Q: What does r2SCAN-D4//ωB97X-D3(BJ) give for the gas-phase dissociation WF5(SH) → WF4(SH) + F (remark: not checked against measurements)?
A: The bond dissociation energy at 0 K is 4.51 eV.

Task: estimate the r2SCAN-D4//ωB97X-D3(BJ) result for the gas-phase dissociation CF2=C=CF2 → C3F3 + F (parent molecule: tetrafluoroallene) (remark: not checked against measurements).
Answer: bond dissociation energy at 0 K 4.94 eV